- tetragonal (P42/nmc) phase of Hf0.5Zr0.5O2 doped with Sc on 6.25% of cation sites, with 1.56% of the O sites vacant for charge compensation, epitaxially strained to the (111) plane of the polar phase at 0% biaxial strain, in its own lowest-energy orientation, single Hf15Zr15Sc2O63 SQS: r²SCAN+rVV10 average QTAIM atomic charge of Sc 2.12 e, average QTAIM atomic charge of Hf 2.73 e, average QTAIM atomic charge of Zr 2.70 e, average QTAIM atomic charge of O -1.36 e